crystal & symmetry & system & method & remark & result \\
\hline
amorphous In-Ga-Zn oxide (In:Ga:Zn = 1:4:1) & - & O atom (bonded to 2 Ga and 1 Zn; 3.60 Å from the defect) at interstitial H (charge +1; as a hydroxyl; nearest metals Ga at 2.3 Å, In at 2.5 Å, In at 2.5 Å, Ga at 2.6 Å and Ga at 2.8 Å) & HSE06 on r²SCAN geometries & such values missed their lab check; a learned potential made the glass & quadrupole coupling C_Q of ¹⁷O 5.66 MHz \\
clean Cu(110) & - & reaction ZnEt2 → ZnEt* + Et* (dissociative adsorption), cell cross-section 1.08 nm² parallel to the surface & RPBE//r²SCAN+rVV10 & not checked against measurements & adsorption energy before reaction (negative if bound) -0.01 eV; reaction energy (from the separated reactants to the product) -0.30 eV; reaction energy (from the separated reactants to the product, at the best site found) -0.47 eV \\
amorphous In-Ga-Zn-O (In:Ga:Zn = 1:3:6) & - & 84 O atoms, defect-free quenched configuration #5 & LAK on r²SCAN geometries & such values missed their lab check; a learned potential made the glass & mean size of the quadrupole coupling C_Q of ¹⁷O (over all) 3.18 MHz; mean size of the quadrupole coupling C_Q of ¹⁷O (over the 32 bonded to 3 metals) 4.32 MHz; mean size of the quadrupole coupling C_Q of ¹⁷O (over the 51 bonded to 4 metals) 2.50 MHz \\
amorphous In-Ga oxide (In:Ga = 2:1) & - & hydroxyl's O at interstitial H (charge +1) & r²SCAN with half a core hole & such values missed their lab check; a learned potential made the glass; some sites include a lasting rearrangement of the glass & shift of the onset of the O K-edge absorption (relative to the same atom without the defect, mean over the 11 sites where it's bonded to 3 In) 2.06 eV; shift of the onset of the O K-edge absorption (relative to the same atom without the defect, mean over the 3 sites where it's bonded to 1 In and 1 Ga) 1.77 eV; shift of the onset of the O K-edge absorption (relative to the same atom without the defect, mean over the 7 sites where it's bonded to 1 In and 2 Ga) 1.74 eV; shift of the centroid of the O K-edge absorption (relative to the same atom without the defect, mean over 33 sites) 1.33 eV; shift of the centroid of the O K-edge absorption (relative to the same atom without the defect, lowest of 33 sites) 0.75 eV; shift of the centroid of the O K-edge absorption (relative to the same atom without the defect, highest of 33 sites) 1.95 eV \\
quartz (SiO$_2$) & P3$_2$21, No. 154 & hafnium-tin pair (Hf$_{Si}$–Sn$_{Si}$), charge +1, spin 1/2, about C1 symmetry, nucleus: Si with 4 O at 1.59 to 1.63 Å, 3.71 Å from the atom with the most spin, mean of 2 alike & HSE & - & net spin on the atom (in its Voronoi cell) 0.000 electrons \\
(001)-oriented monoclinic HfO$_2$ on amorphous SiO$_2$ & - & O vacancy (charge +2; 1.9 Å into the amorphous SiO2 from the interface; nearest its centre are O at 2.3 Å, O at 2.6 Å and Si at 2.6 Å) in a stack & PBEsol on HSE06 geometries & atoms' shifts narrowly missed their lab check; one small model of the interface; includes a wider rearrangement of the stack & initial-state O 1s binding-energy shift caused by the defect (one atom 2.3 Å from the defect's centre) 0.23 eV; initial-state O 1s binding-energy shift caused by the defect (one atom 2.6 Å from the defect's centre) 1.16 eV; initial-state Si 2p binding-energy shift caused by the defect (one atom 2.6 Å from the defect's centre, the lower in value of 2 sorts there) 0.67 eV; initial-state Si 2p binding-energy shift caused by the defect (one atom 2.6 Å from the defect's centre, the higher in value of 2 sorts there) 1.32 eV; initial-state O 1s binding-energy shift caused by the defect (one atom 2.7 Å from the defect's centre, the lower in value of 2 sorts there) 0.40 eV; initial-state O 1s binding-energy shift caused by the defect (one atom 2.7 Å from the defect's centre, the higher in value of 2 sorts there) 0.93 eV \\
clean Ta(110) & - & ordered monolayer of the thiol C12H10S (R-SH → RS* + ½ H2, R = biphenyl-4-yl), 5.21 molecules/nm², 2 per cell & optB88-vdW on rev-vdW-DF2 geometries & not checked against measurements & reaction energy per molecule (from the uncoated surface and the gas, negative if favourable) -3.30 eV \\
wurtzite AlN & P63mc & S on N's site next to Ti on Al's site, charge +1, spin 1/2, about Cs symmetry, nucleus: Ti with 4 N at 1.91 to 2.38 Å and 1 S at 2.36 Å, part of the defect and with the most spin & DD-PBE0 on HSE06 geometries & transition-metal guests' couplings missed their lab check; much of the isotropic part may be the PAW potential's error; the orbital term is left out, and may be large & isotropic ⁴⁷Ti hyperfine coupling a 37.5 MHz \\
Al vacancy near the interface of pseudomorphic Al$_{0.25}$Ga$_{0.75}$N on GaN(0001) & - & interface 1 (Ga-polar (0001) GaN vs Al$_{0.25}$Ga$_{0.75}$N), 4.2 Å into Al$_{0.25}$Ga$_{0.75}$N, 4 N nearest neighbours & HISS & one site in one model; a metastable level in HSE06; the defect moves or rebonds away from this site; the same calculation in HSE06 missed its lab check & transition level above valence band of GaN (+3/0) 1.15 eV \\
the aqueous cleavage of the Si-N bond of Si(CH3)(OH)2-NHSiH3 (a cluster model of SiCN) by water (helped by NH3) & - & 3 further explicit waters, etchant at 1 mol/L, associative path & ωB97M-V/SMD//B3LYP-D4 & this method missed its lab check; the change with temperature is unreliable; ωB97M-V's Si-N barriers are far below those from measured etch rates & Gibbs energy barrier at 80 °C (largest rise from the reactants or any minimum reached first) 93.5 kJ/mol; log10 of the Eyring rate per bond in s⁻¹ (80 °C, 1 mol/L of etchant) -1.0 \\
a-Ga$_2$O$_3$ & - & H atom (neighbours Ga at 1.66 Å (which has 4 O), Ga at 1.89 Å (4 O); nearest O at 2.37 and 2.38 Å) at interstitial H (charge -1; as H on metal; nearest metals Ga at 1.7 Å, Ga at 1.9 Å, Ga at 2.8 Å, Ga at 3.2 Å and Ga at 3.3 Å) & HSE06 on r²SCAN geometries & such values missed their lab check, which had only other elements; a learned potential made the glass; usually not the lowest form at this charge & quadrupole coupling C_Q of ²H 0.043 MHz; field-gradient asymmetry η 0.70 \\
third intermediate along the aqueous H$_2$F$_3$⁻ etching pathway of silicon nitride, modeled as Si-N bond cleavage in the Si(NH$_2$)F$_2$-N(SiH$_3$)$_2$ cluster & - & 3 further explicit waters, etchant at 1 mol/L, associative path; at this point: adduct & ωB97M-V/SMD//B3LYP-D4 & - & Si-N Wiberg bond order (bond to the leaving group) 0.60; intrinsic atomic orbital charge on the central Si 1.91 e; intrinsic atomic orbital charge on the leaving N -1.33 e \\
antipolar o-ZrO$_2$ (Pbca) & - & epitaxially strained to the (011) plane of the polar phase at +1% biaxial strain, in its own lowest-energy orientation & GGA-PBEsol & not checked against measurements & energy relative to the polar Pca21 film -6.7 meV per formula unit \\
HfO$_2$ & Pca2$_1$, No. 29 & carbon-fluorine pair (C$_{O}$–F$_{O}$), charge +2, spin 1/2, on the O site with 3 Hf at a mean 2.10 Å and the O site with 3 Hf at a mean 2.10 Å, about C1 symmetry, nucleus: Hf with 6 O at 2.04 to 2.26 Å and 1 C at 2.47 Å, 2.47 Å from the atom with the most spin & r²SCAN on HSE06 geometries & the electron may be partly the host's own; the isotropic part lacks core polarization & isotropic ¹⁷⁷Hf hyperfine coupling a 99.6 MHz; axial ¹⁷⁷Hf hyperfine coupling b (A∥ = a + 2b) 8.41 MHz \\
TiSi & Pnma, No. 62 & niobium dopant on a titanium site (Nb$_{Ti}$), element-rich limits at μ$_i$ = μ$_i$(pure element) or where a vacancy formation energy reaches zero, other compounds neglected & PBEsol on r²SCAN geometries & not checked against measurements & solution energy (Ti-rich, Nb from bulk Nb) 0.29 eV; solution energy (Si-rich, Nb from bulk Nb) -1.42 eV \\
a single W adatom at an A step (with a square microfacet) of Rh(111) & - & - & transition-state theory on r²SCAN+rVV10 with PBEsol's prefactor & this method missed its lab check on barriers; the adatom is metastable, as it's lower once it enters or rearranges the surface; the slab's magnetism may be an artefact & rate per path of hopping along the step's foot (25 °C) 0.0020 s⁻¹; rate per path of hopping along the step's foot (100 °C) 2.2 s⁻¹; rate per path of hopping along the step's foot (250 °C) 6700 s⁻¹; rate per path of hopping along the step's foot (400 °C) 570000 s⁻¹ \\
bare a-Al$_2$O$_3$ & - & C atom (in CF; bonded to F, and to O and Al of the surface) of reacted CF2 (split into CF (on Al and O) and F (on Al)), at a coverage of 0.90/nm² & r²SCAN ΔSCF on r²SCAN+rVV10 geometries & its lab check passed, but had no case like this; one small patch, and a learned potential made the glass; other products may be lower; less sure, as electrons probably drifted into a level that the hole pulls down & core-level C 1s binding energy (from the vacuum level of the adsorbate-free surface, calibrated to one measured line) 295.16 eV \\
CH$_3$CH$_2$OH* → CH$_2$CH$_2$OH* + H* on Ir(111) precovered with 7.8 CO/nm² & - & 1.03 nm² of surface per periodic cell & harmonic transition-state theory on r²SCAN+rVV10//rev-vdW-DF2 & the same calculation in rev-vdW-DF2 missed its lab check on clean surfaces' barriers; the barrier may be too high, as the path starts above the reactants' lowest state; the layer rearranges into a higher form than its reference, and a lower one may exist & log10 of the reaction probability per collision from the gas (300 °C, if the layer doesn't block it) -7.5 \\
gaseous Cr(CO)4(PH3) & - & name: tetracarbonyl(phosphine)chromium & PBE0-D3(BJ)//ωB97X-D3(BJ) & not checked against measurements; the double hybrid and the other functionals disagree & vertical ionization energy 7.62 eV \\
a single V adatom on bare θ-TaN(0001), ending in Ta & - & - & rev-vdW-DF2 & - & distance to the nearest Ta atom (at the easiest hop's saddle) 2.55 Å; height above the clean surface's outermost atom (at the easiest hop's saddle) 2.02 Å; Bader charge (at the easiest hop's saddle) 0.15 e; magnitude of its Hirshfeld spin moment (at the easiest hop's saddle) 2.44 μB \\
the reactant complex of the gas-phase protolysis W(CH3O)2Br3 + CH3OH → W(CH3O)3Br2 + HBr & - & doublet & ωB97X-D3(BJ) & - & entropy at 298 K and 1 bar relative to the separated reactants -172.5 J/(mol K); total Hirshfeld charge on the first reactant's atoms -0.22 e; net spin population on the first reactant's atoms 0.98 \\
N$_2$O on CH$_2$CHCHCH$_2$-precovered Mo(110) (1.8 CH$_2$CHCHCH$_2$/nm²) & - & 1.12 nm² of surface per periodic cell & rev-vdW-DF2 & the layer rearranges into a higher form than its reference, and a lower one may exist; an adsorbed state may be short-lived; it may split as it lands; the layer has a lower arrangement that the search missed & shortest bond from adsorbate N to surface Mo 2.06 Å; shortest bond from adsorbate O to surface Mo 1.99 Å; N-N bond length within the adsorbate 1.35 Å; N-O bond length within the adsorbate 1.48 Å \\
SiGe (F-43m) with a substitutional magnesium concentration of 1.5×10²¹ cm⁻³ (6.25% of the germanium sublattice) & - & ordered-alloy model without spin-orbit coupling, periodic arrangement of neutral dopant atoms, undoped bulk r2SCAN cell dimensions & LAK on r²SCAN geometries & not checked against measurements & shift of the valence band edge on doping (aligned at the host's cores) 0.455 eV; spectral weight kept by the valence band edge 72 %; share of the valence band edge on Mg 3.3 %; shift of the conduction band edge on doping (aligned at the host's cores) 0.159 eV; spectral weight kept by the conduction band edge 94 %; share of the conduction band edge on Mg 0.9 % \\
reaction Co(CH$_2$CHCH$_2$)(CO)$_3$* → Co(CH$_2$CHCH)(CO)$_3$* + H* on Si-terminated CoSi$_2$(111) precovered with 5.4 CH$_3$ per nm² & - & 1.49 nm² of surface per periodic cell & optB88-vdW//rev-vdW-DF2 & the same calculation in rev-vdW-DF2 missed its lab check on clean surfaces' barriers; the surface itself rearranges; it binds differently on the clean surface & energy of the transition state less that on the clean surface, both relative to the gas 0.10 eV \\
the reaction Ru(Me-amd)2(CO)2* → Ru(Me-amd)(CO)2* + Me-amd* on Al-terminated RuAl(100) precovered with 2.5 CH3 per nm² & - & 1.61 nm² cell, Me-amd: N,N'-dimethylacetamidinate & rev-vdW-DF2 & this method missed its lab check on clean surfaces' barriers; the barrier may be far too high, as the path may not begin at the reactant's lowest pose; any barrier to entering the layer is left out; DFT didn't follow the whole path & energy of the transition state relative to the gas-phase reactant -1.89 eV \\
amorphous In-Ga-Zn oxide (In:Ga:Zn = 2:3:1) & - & O atom (neighbours Ga at 1.86 Å (which has 4 O), In at 2.13 Å (5 O), In at 2.14 Å (6 O); 3.25 Å from the defect) at an O vacancy (charge +2; the missing O was bonded to 2 In and 1 Ga; nearest metals In at 2.1 Å, In at 2.4 Å, Ga at 2.8 Å, Ga at 3.1 Å and Zn at 3.3 Å) & LAK with a full core hole on r²SCAN geometries & such values missed their lab check; a learned potential made the glass; includes a lasting rearrangement of the glass & shift of the onset of the O K-edge absorption (relative to the same atom without the defect) -0.56 eV; shift of the centroid of the O K-edge absorption (relative to the same atom without the defect) 0.27 eV \\
gaseous BuPO3H2 & - & name: butylphosphonic acid & binary-encounter-Bethe (BEB) theory on G0W0 levels//ωB97X-D3(BJ) & not checked against measurements & total electron-impact ionization cross section at 12 eV 0.127 Å²; total electron-impact ionization cross section at 15 eV 1.65 Å²; total electron-impact ionization cross section at 20 eV 5.66 Å²; total electron-impact ionization cross section at 30 eV 12.0 Å²; total electron-impact ionization cross section at 50 eV 17.8 Å²; total electron-impact ionization cross section at 70 eV 19.3 Å² \\
amorphous Ga-Zn oxide (Ga:Zn = 1:5) & - & O atom (bonded to 4 Zn; 3.77 Å from the defect) at an O vacancy (charge 0; the missing O was bonded to 2 Ga and 1 Zn; nearest metals Ga at 1.6 Å, Ga at 1.8 Å, Zn at 2.5 Å, Zn at 3.0 Å and Zn at 3.4 Å) & r²SCAN & not checked against measurements; a learned potential made the glass; with the core hole its sign may differ & initial-state O 1s binding-energy shift (relative to its element's mean in the defect-free film) -0.19 eV; initial-state O 1s binding-energy shift (relative to the same atom without the defect) 0.00 eV \\
adsorbed H$_2$ on the Si-terminated (111) surface of NiSi$_2$ at a preadsorbed Si coverage of 13.0 atoms nm⁻² & - & 1.15 nm² of surface per periodic cell & RPBE//rev-vdW-DF2 & the same calculation in rev-vdW-DF2 missed its lab check on clean surfaces & adsorption energy (negative if bound) 0.02 eV; change in adsorption energy from the clean surface (positive if weaker) 0.00 eV \\
Si vacancy with added 3 H near the interface of HfO$_2$ on Si(001) & - & interface 1 (HfO$_2$ on the upper Si(001) face), 3.1 Å into the Si & r²SCAN & one site in one model; the same calculation in HSE06 missed its lab check & transition level above valence band of Si (+1/0) 0.09 eV; transition level above valence band of Si (0/-1) 0.74 eV \\
(110) MgF$_2$ surface & - & ligand transfer F* + Sn(acac)2 → acac* + SnF(acac), which hands acac to a top Mg atom (originally bonded to 5 F), simulation cell with a 1.58 nm² cross-section parallel to the surface & rev-vdW-DF2//r²SCAN+rVV10 & r2SCAN+rVV10 missed its lab check on barriers; a lower path may exist; a more strongly bound state lies off this path; the saddle may be that of another motion & overall barrier (largest rise from any state to a later one, desorption included) 0.92 eV \\
initially clean Ru(10$\bar{1}$0) after adsorption of 6.5 N atoms per nm² & - & removal of one surface atom as Ru(g), simulation cell with a 0.92 nm² cross-section parallel to the surface & rev-vdW-DF2//r²SCAN+rVV10 & not checked against measurements; an upper bound; its electronic state is in doubt; r2SCAN+rVV10's magnetism here may be an artefact & removal energy (at the easiest site found, with any ligands taken from the surface) 8.25 eV \\